Computed values

| Compound | Space group | Case | Method | Remark | Result | experiment |
|---|---|---|---|---|---|---|
| Ga5AlP4Sb2 | Pmm2 | - | evGW0@r²SCAN | - | calculated band-gap energy 1.12 eV | - |
| manganese hexafluorozirconate | R-3 | - | PBEsol+U | doubtful: it relaxed to a cell whose proportions differ from the given one's by over 8% | stiffness matrix element C44 43.06 GPa; νH 0.189; polycrystalline longitudinal elastic wave velocity vl 3.979 km/s; S-wave velocity of the polycrystalline material 2.464 km/s; Debye temperature from elastic constants 330.7 K | - |
| gallium ferrite | P6_3/mmc | - | r2SCAN meta-GGA | - | E_f -1.79 eV atom⁻¹ | - |
| InSiS3 | P-31m | +2% uniaxial strain along [1-100] | HSE06+D3 | - | calculated direct band gap 2.928 eV; strain energy Es 2.828 meV per atom; uniaxial normal stress (compression negative) 2.067 GPa | - |
| Cu2InAlSe4 | Ama2 | - | DFT (PBEsol) | - | V/N 22.7 Å³ per atom | - |
| LaRuAl | C2/m | - | MACE-MPA-0 (machine-learned potential) | - | Hill-averaged shear modulus GH 34.76 GPa; Hill Young's modulus EH 84.46 GPa; νH 0.215; polycrystalline longitudinal elastic wave velocity vl 3.823 km/s; S-wave velocity of the polycrystalline material 2.304 km/s; Debye temperature from elastic constants 268.4 K | - |
| YTaN2O | P4mm | - | HSE06 hybrid DFT | - | electron band mass 0.29 m_e | - |
| TiRhP | Pnma | - | PET-OMat-S (machine-learned potential) | - | compression modulus 202 GPa | - |
| SrLaAlO4 | I4mm | - | DFT (PBEsol) | - | hole effective mass (harmonic mean over directions) 1.709 m_e | - |
| InGa3N2As2 | Cmm2 | - | DFT (PBEsol) | - | V/N 17.5 Å³ per atom | - |
| CdI2-type iron(II) bromide | P-3m1 | spins parallel | rVV10 | - | unit cell dimension a 3.747 Å; lattice parameter c 6.175 Å; density 4.769 g/cm^3; avg. NN distance rNN 2.639 Å | FeBr2 (C6, P-3m1): density = 4.636 g/cm³; FeBr2 (CdI2 type, P-3m1): a = 3.74, c = 6.17 Å |
| Fe7Ni | Cmmm | - | DFT (PBEsol) | - | V/N 10.8 Å³ per atom | - |